Calculated properties

oxygen interstitial close to the amorphous HfO₂/amorphous SiO₂ interface (5.3 Å into the amorphous HfO2 from interface 1, bonded to 2 O at charge +2, bonded to 3 Hf at charge -2) was studied in r2SCAN meta-GGA (remark: one site in one model; the glass itself may hold the carrier; the defect moves or rebonds away from this site; not converged with the cell's size; the same calculation in HSE06 missed its lab check), where its ε(+2/0) − E_VBM, a-HfO₂ equals 0.36 eV and its ε(0/-2) − E_VBM, a-HfO₂ equals 0.98 eV.